{"compound": "ordered SiS₁.₅Se₀.₅", "space_group": "P1̄", "system": "P-1 order with 50% unlike pairs", "method": "r2SCAN+D3(BJ)", "mean electron mass [m_e]": 0.88}
{"compound": "C11b Cr₂Al", "system": "+0.5% uniaxial strain along [001]", "method": "PET-OMat-S (machine-learned potential)", "volume [Å³/atom]": 13}
{"compound": "BeHg₄Se₃S₂", "space_group": "Imm2", "method": "r²SCAN", "lattice constant a [Å]": 4.058, "lattice constant b [Å]": 4.101, "lattice constant c [Å]": 30.50, "density [g/cm³]": 7.279, "mean distance to the nearest neighbour [Å]": 2.513, "shortest distance from S to its first shell of neighbours [Å]": 2.253}
{"compound": "NaIn3P2Te2", "space_group": "P-4m2", "method": "SevenNet-l3i5 (machine-learned potential)", "remark": "doubtful: the cell is unstable against strain in DFT", "elastic constant C44 [GPa]": 4.31, "Poisson's ratio (Hill average)": 0.365, "longitudinal speed of sound in a polycrystal [km/s]": 3.227, "transverse speed of sound in a polycrystal [km/s]": 1.486, "elastic Debye temperature [K]": 156.4}
{"compound": "silicon ditelluride", "space_group": "I4̄2d", "system": "at 6 GPa", "method": "r²SCAN", "volume [Å³/atom]": 28}
{"compound": "CH₃F₂NOS", "space_group": "P1̄", "system": "at 0.5 GPa", "method": "rVV10", "volume [Å³/atom]": 11}
{"compound": "Lu₂ZnGe₂", "space_group": "Immm", "method": "HSE12s+SOC", "density of states within about 0.2 eV of the Fermi level [states/eV per atom]": 0.525}
{"compound": "monoclinic Ba₂BiTaO₆", "system": "-4.5% uniaxial strain along [010], other dimensions held", "method": "r²SCAN", "remark": "doubtful: two programs disagree under PBEsol", "energy relative to the unstrained cell [meV/atom]": 24.51}
{"compound": "CoB", "space_group": "I41/amd", "method": "r²SCAN", "bulk modulus [GPa]": 316}
{"compound": "Sc₃Ga", "space_group": "I4/mmm", "method": "LDA", "remark": "doubtful: it includes the strain energy of another functional's geometry", "energy of formation [eV/atom]": -0.3}
{"compound": "MgPo", "space_group": "F-43m", "method": "GGA-PBEsol", "bulk modulus [GPa]": 31}
{"compound": "Ni3AuSn2", "space_group": "P3m1", "method": "mBEEF", "remark": "doubtful: it includes the strain energy of another functional's geometry", "energy relative to the P6/mmm order with 67% unlike pairs [meV/atom]": -23.53}